GGA-PBEsol predicts that ScIrGa [P-62m] has a lowest optical phonon frequency at Γ (imaginary shown as negative) of 70.96 cm^-1.

HSE12 gives a (0001) slab of Mg2Ga [P6_3/mmc] (21.6 Å film) a calculated energy band gap of 0.00 eV.

AM05 predicts that YCo2P2 [P-3m1] has an electronic density of states near the Fermi level (within about 0.4 eV) of 0.678 states/eV per atom.

HSE06 predicts that a neutral vacancy on the C sublattice (site 2 of 2) in Hf7C3 [R-3m] (30-atom cell) has an electronic density of states near the Fermi level (within about 0.4 eV) of 0.451 states/eV per atom.

GGA-PBEsol predicts that La2AgCu3As4 [C222] has an electronic density of states near the Fermi level (within about 0.4 eV) of 0.228 states/eV per atom.

HISS gives a 2D sheet of ScI3 [R-3] (2 layers) a calculated direct gap Eg,dir of 3.868 eV.

r²SCAN gives a neutral Cu vacancy (next to 7 Al and 5 Cu) in AgCu2Al5 [Cm] (24-atom cell) an electronic density of states near the Fermi level (within about 0.4 eV) of 0.294 states/eV per atom.

GGA-PBEsol gives Mo substituting for V in ZrNbV4 [F-43m] (1 in 16) an electronic density of states near the Fermi level (within about 0.4 eV) of 1.417 states/eV per atom.

HSE06 gives a (010) slab of SrCuBiS3 [P2_1/m] (7.9 Å film) (remark: doubtful: it includes the strain energy of another functional's geometry) a specific surface energy of 0.51 J/m2.

optPBE-vdW gives a (010) slab of Mg3PtPd [Cmcm] (15.9 Å film) an electronic density of states near the Fermi level (within about 0.2 eV) of 0.371 states/eV per atom.

SevenNet-0 (machine-learned potential) gives Hf2CrSi2 [P4/mbm] an average volume per atom of 16.1 Å3/atom.

GGA-PBEsol gives CaMn2NP [Cmcm] a net magnetization of 0.38 μ_B/atom.

r²SCAN predicts that a (100) slab of VW3N4 [Imm2] (5.7 Å film) has a specific surface energy of 2.29 J/m2.

r²SCAN gives the (010) surface of GaAl3P2Sb2 [Cm] (6.2 Å film) a calculated direct gap Eg,dir of 0.548 eV.

LDA predicts that W substituting for Zr in HfZrNi2Ge4 [P4mm] (1 in 4) (remark: doubtful: it includes the strain energy of another functional's geometry) has a substitution energy of 2.49 eV.

HSE06 predicts that a neutral Ti antisite on the In site in Ti3In [Pm-3n] (32-atom cell, In-rich) (remark: doubtful: it includes the strain energy of another functional's geometry) has a formation enthalpy of 0.77 eV.

rVV10 gives Ta-site Ge in 2Ha-TaSe2 (1 in 8) an electronic density of states near the Fermi level (within about 0.4 eV) of 0.666 states/eV per atom.

GW (G0W0 from r²SCAN) predicts that In-site Bi in In2S3 [R-3c] (1 in 16) has a calculated largest energy gap near the Fermi level of 1.337 eV and a calculated energy gap between occupied and unoccupied states of 1.337 eV. When undoped In2S3 (β, I41/amd) is measured, the band gap is 2.0 eV (direct).

PBEsol+DMFT gives MoSSe [Pmma] a largest screened d-shell local moment in the paramagnetic phase of 0.069 μB and a largest instantaneous d-shell magnetic moment of 1.737 μB.

GGA-PBEsol gives Mg3SnSTeSe2 [Cm] an average volume per atom of 22.5 Å3/atom.

HSE06 predicts that a (110) slab of LaPdSi [I4_1md] (12.0 Å film) (remark: doubtful: it includes the strain energy of another functional's geometry) has a specific surface energy of 1.11 J/m2.

GGA-PBEsol gives ZnIn7 [Fm-3m] (remark: doubtful) an electronic density of states near the Fermi level (within about 0.4 eV) of 0.533 states/eV per atom.

r²SCAN predicts that Nb2CoSi2 [C2/m] has a unit-cell parameter a of 9.686 Å, a unit cell dimension b of 3.659 Å and a c lattice constant of 9.088 Å.

GGA-PBEsol gives a (010) slab of ordered Ge0.75Si0.25 [P2_1/m] (11.8 Å film, hydrogen-capped) a calculated direct gap Eg,dir of 1.034 eV.